DFT results

| formula | space group | experimental value | method | G_iso [GPa] | isotropic Young's modulus [GPa] | ν_iso | C11 [GPa] | C12 [GPa] | C13 [GPa] |
|---|---|---|---|---|---|---|---|---|---|
| BaSO4 | Pnma | shear modulus 22.3 GPa (barite, isotropic polycrystal average), Young's modulus 57.8 GPa (barite, polycrystal, natural massive barite), Poisson's ratio 0.31 (barite, isotropic polycrystal average) | revTPSS | 16.0 | 43.7 | 0.363 | 89.9 | 44.1 | 33.4 |